* monoclinic ZrO2 [P21/c], substitutional Cr impurity at the Zr site, charge -1, spin 3/2, about C1 symmetry, nucleus: Zr with 7 O at 2.05 to 2.27 Å, 3.12 Å from the atom with the most spin: r²SCAN on HSE06 geometries (remark: hardly checked against measurements for such a metal; the isotropic part lacks core polarization; in a test radical the isotropic part was over 25% off the all-electron value) axial hyperfine parameter b of ⁹¹Zr (defined by A∥ = a + 2b) -0.37 MHz
* H/Si(001)-(2×1) (fully covered apart from the reacting sites), band of the antisymmetric Si-C stretch of C bonded to four Si (mixed with the Si-Cl stretch of Cl bonded to Si; the lower in wavenumber of 2 such; one mode per cell) at the reacting site after the step SiH2Cl2(g) → SiH2Cl* + Cl* (at the two atoms of one dimer (bare Si and bare C)), 2.4 nm² cell: r²SCAN+rVV10 (remark: the product may have lower forms) mean length of the bonds involved in the stretch 1.989 Å, interatomic force constant along the bond axis, from the Cartesian Hessian 5.8 eV/Å², fraction of the band's vibrational character from the assigned motion 57 %
* Al-substituted polar orthorhombic Hf0.25Zr0.75O2 with Al on 12.5% of cation sites and 3.12% of the O sites vacant to compensate it, stress-free, one quasi-random Zr21Hf7Al4O62 cell: r²SCAN+rVV10 (remark: not checked against measurements; a more distorted form of the stress-free polar phase is lower) calculated band gap (counting any defect levels) 4.15 eV
* W(110)/a-SiO2/W(110) MIM structure with 1.8 added oxygen atoms per nm², W atom (bonded to 1 O at 2.05 Å and 10 W at 2.70 to 3.21 Å; bonded to the added O; 4.4 Å into the electrode from the electrode's other outer plane) at interstitial O (3.6 Å into the electrode from the electrode's outer plane) in a stack: LAK ΔSCF on r²SCAN geometries (remark: atoms' shifts narrowly missed their lab check; one small model of the interface; the stack has a lower, rebuilt form) W 4f7/2 BE (vs. EF, calibrated to one measured line) 31.43 eV, ΔBE of W 4f (reference: mean line inside the electrode, defect absent) 0.25 eV